Computed values

formula; symmetry; theory; calculated energy gap [eV]
Lu2YN3; Immm; HSE06 hybrid DFT; 1.0